First-principles data

Formula	Symmetry	Case	Functional	Remark	Calculated highest occupied to lowest unoccupied eigenvalue gap [eV]
Y3InN4	I4/mmm	Pb substituting for In, 1 in 4	PBE	-	0.000
Ga$_{5}$InAs$_{6}$	P3m1	In$_\text{Ga}^{×}$ center (site 3 of 5), periodic cell with 36 atoms	AM05	-	0.065
InAs (indium arsenide)	P3m1	H$_\text{i}^{×}$ center, 36-atom supercell at +2% (0001) epitaxial strain	AM05	-	0.000
Na$_{4}$PBr	R-3m	Te$_\text{Br}$ center, substitution level 1/4	vdW-DF2	doubtful: the moment doesn't fit the electron count, so bands are partly filled on this k-mesh	0.000